First-principles data

* Mn4Co8Ge3Si (R-3m): PET-OMat-S (machine-learned potential) Hill shear modulus 90.34 GPa, modulus of elasticity (Hill average) 235.7 GPa, elastic modulus C11 349.4 GPa, elastic modulus C12 139.8 GPa, elastic modulus C13 113.4 GPa, elastic modulus C33 376.0 GPa
* La10Ag8ZnAu (I4/mmm): SevenNet-0 (machine-learned potential) Hill shear modulus 9.34 GPa, modulus of elasticity (Hill average) 26.42 GPa, elastic modulus C11 65.15 GPa, elastic modulus C12 44.00 GPa, elastic modulus C13 45.50 GPa, elastic modulus C33 58.93 GPa